Calculations on Ru₂Si (space group #62) (exactly stoichiometric) with RPBE + transition-state theory with r2SCAN vibrations (remark: the same calculation in r2SCAN missed its lab check on diffusion in compounds; a lower path may exist) yield an E_a of Ru net-transport diffusivity (not tracer) at 300 °C, ∥ c of 3.02 eV, a base-10 logarithm of the net-transport diffusion coefficient of ruthenium along [001], as distinct from its tracer value, in cm²/s at 100 °C of -41.9, a base-10 logarithm of the net-transport diffusion coefficient of ruthenium along [001], as distinct from its tracer value, in cm²/s at 300 °C of -27.6 and a base-10 logarithm of the net-transport diffusion coefficient of ruthenium along [001], as distinct from its tracer value, in cm²/s at 400 °C of -23.7.